Calculated properties

Calculations on an ordered W₀.₄Mo₀.₆(100) slab (C2/m) (thickness t = 19.2 Å) with EAM (force field) yield a surface energy of 2.5 J/m2. With PET-MAD-S 1.6 (machine-learned potential), we obtain for the (010) surface of ScInN2 (C2/m) (6.5 Å film) a surface energy of 2.2 J/m2. Calculations on an ordered AlP₀.₅As₀.₅(112̄0) slab (R3m) (thickness t = 5.9 Å) with GGA-PBEsol yield a surface energy of 0.9 J/m2. Calculations on the (110) surface of zinc-blende ZnS (F-43m) (7.7 Å film) with GGA-PBE yield a surface energy of 0.4 J/m2.